HSE run on V₅Se₄ in #87, La_V center (12-fold site), site fraction 1/15 finished: substitutional energy = 4.13 eV
r²SCAN run on GaIn₂BNP₃ in #1 finished: calculated band-gap energy = 0.44 eV
r²SCAN run on Al₂Ga₃In₃P₈ in #6, neutral In_Al center (site 2 of 2), calculated in a cell of 32 atoms finished: mean outward relaxation of the nearest neighbours around the defect = 0.126 angstrom, largest displacement magnitude among host-lattice atoms = 0.141 angstrom
GGA-PBEsol run on Hf₂BTe in #166, neutral V_Te center, 28-atom host supercell, chemical potentials taken from the elemental phases finished: defect formation enthalpy ΔH_f = 2.50 eV
r²SCAN run on MnTlCl₃ (001) surface in #62, d_slab = 14.4 Å finished: highest spin magnetic moment among all atomic sites = 4.534 μB
rMS-RPBEl run on NiPdFe₂ (100) surface in #139, d_slab = 3.6 Å finished: vacuum work function = 4.27 eV
HSE run on Co₂Zr₂Sc₃ (001) surface in #12, d_slab = 14.9 Å finished: electronic density of states near the Fermi level (within about 0.2 eV) = 0.986 states/eV per atom
r²SCAN run on Rh₈Ir (001) surface in #139, d_slab = 5.7 Å finished: average nearest-neighbor distance = 2.626 angstrom, slab thickness between the outermost nuclei = 3.665 angstrom, min. internuclear distance = 2.620 angstrom
r²SCAN run on V₃PO₇ in #160 finished: V/N = 11.6 Å^3/atom
r²SCAN run on Rh₆BSn₄ in #194, neutral V_Sn center (site 1 of 3), 44-atom host supercell, chemical potentials taken from the elemental phases finished: defect formation enthalpy ΔH_f = 3.54 eV
HSE run on BaTi2AlO6 in Cm, neutral Ti vacancy (5-fold site), 30-atom cell finished: calculated largest E_g near the Fermi energy = 1.977 eV, calculated HOMO-LUMO energy gap ΔE_HL = 1.102 eV, net μ_spin per cell = 1 μB, highest spin magnetic moment among all atomic sites = 0.435 μB
MACE-MPA-0 (machine-learned potential) run on Au₂Cu₂Ni₅ in #71 finished: polycrystalline transverse sound velocity = 2.233 km/s, Debye temperature from elastic wave velocities = 319.4 K